Simulation summary

InCuPI in I212121, no. 24 by PET-OMat-S (machine-learned potential) => formation energy -0.19 eV per atom
ZrTiNbN3 in P3m1 by DFT-LDA => calculated band gap 0.00 eV